Simulation summary

Formula	Symmetry	Case	Functional	Remark	Result
In-Ga-O in the amorphous phase (In:Ga at. ratio 2:1)	-	O atom (bonded to 3 In and 1 Ga; 3.73 Å from the defect) at interstitial H (charge +1; as a hydroxyl; nearest metals In at 2.5 Å, In at 2.7 Å, Ga at 2.7 Å, In at 2.7 Å and In at 2.9 Å)	LAK on r2SCAN geometries	such values missed their lab check; a learned potential made the glass	quadrupole coupling C_Q of ¹⁷O 2.48 MHz
ZrHI3 adsorbed on Al-terminated D023-ZrAl3(110)	-	-	rev-vdW-DF2	-	shortest bond from adsorbate Zr to surface Al 2.96 Å; shortest bond from adsorbate Zr to surface Zr 3.00 Å; shortest bond from adsorbate H to surface Al 1.74 Å; shortest bond from adsorbate I to surface Al 2.76 Å; Zr-H bond length within the adsorbate 1.99 Å; longest Zr-I bond length within the adsorbate 2.97 Å
Ir in place of one Pd atom 2.3 Å below the Pd(111) surface	-	-	r2SCAN+rVV10 on rescaled rev-vdW-DF2 geometries	the same calculation in rev-vdW-DF2 missed its lab check on pure metals	substitution energy (Ir taken from solid Ir, Pd returned to solid Pd) 0.44 eV; segregation energy (from the like site 4.5 Å deep, negative if this site is favored) 0.03 eV
dissociation of Si₃H₈* into SiH₃SiHSiH₃* and H* on the Si-terminated TiSi(210) surface (lattice parameters b < c < a)	-	-	r2SCAN+rVV10//rev-vdW-DF2	not checked against measurements; an adsorbate has partly split	reaction energy (each species adsorbed separately) -0.49 eV
BAs (F-43m) with Mg on 1.56% of the B sites (5.7×10²⁰ cm⁻³)	-	periodic array of neutral dopants, at the undoped r2SCAN lattice, site symmetry -43m	r2SCAN	not checked against measurements	mean nearest-neighbor distance of Mg 2.343 Å; displacement of Mg from the lattice site 0.00 Å; mean nearest-neighbor distance of the replaced atom in the undoped host 2.072 Å
elementary step RuOF₄* → RuOF₃* + F* on CH₃-covered Ru(0001) with 5.9 preadsorbed CH₃ per nm²	-	slab cell with a surface area of 1.02 nm²	rev-vdW-DF2	the saddle has no imaginary mode on a rigid slab	Ru-F distance in the transition state (breaking bond) 2.89 Å; net Bader charge on the adsorbate in the transition state -2.03 e; zero-point correction to the forward barrier -0.03 eV
dissociation of adsorbed CH₃C(O)CHC(CH₂)O into CH₃CCHC(CH₂)O* and O* on Al-terminated Ni₂Al₃(101̄1)	-	-	r2SCAN+rVV10//rev-vdW-DF2	the same calculation in rev-vdW-DF2 missed its lab check	activation barrier from the adsorbed reactant 0.51 eV
indium gallium zinc oxide (InGaZnO₄)	-	primary O recoil, layered, Ga/Zn ordering, b < a < c, PKA with 2 Ga and 2 Zn nearest neighbours, 182 atoms at 0 K, fired in the [0.39 -1 -0.17] direction, 62° from the closest bond, track passing 0.5 Å from the O atom 4.2 Å ahead, one simulation of a 14.3 eV kick	HSE06 on r2SCAN geometries	not checked against measurements; may be off, as a trajectory didn't conserve energy well; may depend on the k-points and the cell's size	potential energy over the perfect crystal's (at the trajectory's highest frame) 11.82 eV
β-ZrF4(100) with one added ZrF4 unit	-	reaction Zr* + 4 F* + en(g) → ZrF4(en)(g) (en = ethylenediamine) at the added Zr atom (originally bonded to 6 F), 1.54 nm² cell	RPBE//r2SCAN+rVV10	not checked against measurements	overall reaction energy per atom removed -1.30 eV
intermediate of the gas-phase ligand exchange Ti(N(CH3)2)2Cl2 + SiH2Cl2 → Ti(N(CH3)2)Cl3 + SiH2ClN(CH3)2	-	spin multiplicity 1, containing both the breaking and the forming bonds	ωB97X-D3(BJ)	-	entropy at 298 K and 1 bar relative to the separated reactants -203.7 J/(mol K); total Hirshfeld charge on the first reactant's atoms 0.13 e
[Ti(H₂O)₆]³⁺ + NO₃⁻ ⇌ [Ti(NO₃)(H₂O)₅]²⁺ + H₂O in water	-	ligand, in any protonation state: nitrate	PBE0-D3(BJ)/SMD//B3LYP-D4 with no outer waters	the same calculation in ωB97M-V/SMD missed its lab check; the method's mean absolute error on like measurements is 10.0 log units	log10 of the binding constant at 25 °C 5.3
amorphous CaMgSi2O6	-	reaction Mg-O + HF → Mg-F + H-O of one molecule with one Mg-O bond, at one 2 Å bond picked for a low transition state, with the attacked Mg bonded to 5 O, and the leaving O to 1 Si, 2 Mg and 1 Ca at angles of 93°, 113° and 118° to the bond	r2SCAN+rVV10	a learned potential made the glass; other bonds change too; the molecule splits at another bond first; the attacked bond doesn't fully break	zero-point correction to the reaction energy (from the free gas and the empty glass) 0.11 eV
AgCl(100) surface	-	top Ag atom (originally bonded to 4 Cl) carrying 1 Br (the surface has 1 Cl fewer), 1.81 nm² slab cell	r2SCAN+rVV10	the whole slab distorted, so it may not be the real surface	Bader charge of the Ag atom 0.56 e; outward displacement of the Ag atom -0.04 Å; length of the Ag atom's shortest bond to the surface 2.59 Å; number of the Ag atom's remaining bonds to the surface 2
three-step thermal ALD cycle Ni(Me-amd)2 → O₃ → H₂ depositing Ni on Ni(111)	-	doses: 10 Pa for 2 s then 100 Pa for 10 s then 100 Pa for 10 s, with 5 s purges, Me-amd: N,N'-dimethylacetamidinate	a mean-field microkinetic model on r2SCAN+rVV10//rev-vdW-DF2 (worse than guessing on published processes)	this model missed its lab check; the model has no sink for the precursor's carbon, so any that stays limits growth; no growth of Ni, with solid C favoured; that may be false, as this functional puts deposition too far uphill; the cycles swing, perhaps falsely, and their mean is taken	net Ni growth per cycle (100 °C) 0.014 atoms/nm²
reaction AlH2(Cp)* → AlH2* + (Cp)* on Al/Cu-terminated η2-CuAl(001) (axes b < c < a)	-	-	harmonic transition-state theory on RPBE//rev-vdW-DF2	the saddle has no imaginary mode on a rigid slab	log10 of the forward rate constant in s⁻¹ (200 °C) 5.6; log10 of the forward rate constant in s⁻¹ (300 °C) 6.8; log10 of the forward rate constant in s⁻¹ (400 °C) 7.6; log10 of the backward rate constant in s⁻¹ (300 °C, per site at unit coverages) 7.7; log10 of the reaction probability per collision from the gas (300 °C) -0.3
GaN(0001), with three Cl for every four top Ga atoms	-	one impact of a neutral 15 eV Ar atom, incident along the normal, on a line that passes 1.42 Å from Cl 1.8 Å above the top and 0.16 Å from Ga 0.1 Å below the top, slab at 0 K, depths below the host's highest atom, negative above it	r2SCAN molecular dynamics	one trajectory, not a mean	depth of the projectile (at 46.4 fs) -2.13 Å; depth of the projectile (at 63.1 fs) -1.53 Å; depth of the projectile (at 127.7 fs) -2.29 Å; depth of the projectile (at 150.1 fs) -2.93 Å; depth of the projectile (at 169.8 fs) -3.52 Å; depth of the projectile (at 209.1 fs) -4.76 Å
V_O near the amorphous-Al₂O₃/SnO(001) interface	-	a-Al₂O₃ side, 0.8 Å from interface 2, site with 2 Al nearest neighbors	r2SCAN+rVV10	one site in one model; shallow levels aren't counted	stable charge across the gap of SnO 0.00 e
trimolybdenum silicide (Mo₃Si)	Pm3̄n, #223	vacancy-assisted Sn migration, replacing molybdenum, with a molybdenum-site vacancy as its partner	r2SCAN	not checked against measurements	solute-vacancy binding energy (positive if they attract) 1.59 eV
AlH(CH3)2 adsorbed on Al-terminated RuAl(100) precovered with 1.9 chd per nm²	-	1.61 nm² cell, chd: 1,3-cyclohexadiene	optB88-vdW//rev-vdW-DF2	the same calculation in rev-vdW-DF2 missed its lab check on clean surfaces; the clean surface's cell may differ in width	change in adsorption energy from the clean surface (positive if weaker) -0.10 eV
a Mo vacancy near the interface of amorphous HfO2 on monolayer MoS2	-	3.1 Å into the monolayer MoS2 from interface 2, at a site bonded to 6 S	HSE06+D3(BJ)	one site in one model; the carrier is trapped on other atoms nearby; not converged with the cell's size; this method missed its lab check; includes rebonding	mass-weighted displacement ΔQ between the charge states (+1/-1) 13.9 amu^½ Å
corundum (aluminum(III) oxide)	-	substitutional Cl on the O site adjacent to substitutional Ca on the Al site, charge +1, spin 1/2, about C1 symmetry, nucleus: Ca with 7 O at 2.09 to 2.86 Å and 1 Cl at 2.51 Å, part of the defect, 4.0 Å from the atom with the most spin	r2SCAN on HSE06 geometries	the isotropic part lacks core polarization	isotropic ⁴³Ca hyperfine coupling a -11.4 MHz; axial ⁴³Ca hyperfine coupling b (A∥ = a + 2b) -4.01 MHz
hafnon (hafnium(IV) silicate)	-	Fe in an interstitial position	r2SCAN	-	distance from the Fe atom to its nearest neighbour, O (charge +2) 1.98 Å; distance from the Fe atom to its nearest neighbour, O (charge +1) 2.00 Å; distance from the Fe atom to its nearest neighbour, O (charge 0) 1.99 Å; distance from the Fe atom to its nearest neighbour, O (charge -1) 1.94 Å; distance from the Fe atom to its nearest neighbour, O (charge -2) 1.96 Å
amorphous In-Ga-Zn-O (In:Ga:Zn = 1:4:1)	-	Ga atom (bonded to 5 O; 3.68 Å from the defect) at interstitial H (charge -1; as H on metal; nearest metals Zn at 1.6 Å, Ga at 1.8 Å, Ga at 2.4 Å, Ga at 2.8 Å and Ga at 2.9 Å)	HSE06 on r2SCAN geometries	such values missed their lab check; a learned potential made the glass; usually not the lowest form at this charge; includes a lasting rearrangement of the glass	quadrupole coupling C_Q of ⁷¹Ga 10.9 MHz
electron-impact ion-pair formation from gas-phase SnCl₃(OSiH₃) giving SnCl₂(OSiH₃)⁺ and Cl⁻	-	-	CCSD(T)//ωB97X-D3(BJ)	not checked against measurements	thermochemical threshold energy at 0 K 8.50 eV